Calculated properties

Ti<sub>2</sub>ZrHfO<sub>8</sub> (P-4m2); LDA+U (remark: doubtful: the cell and its end members may not have kept one structure); enthalpy of mixing ΔH<sub>mix</sub> from the P-4m2 end members HfZr<sub>3</sub>O<sub>8</sub> and HfTi<sub>3</sub>O<sub>8</sub>: 20.77 meV per atom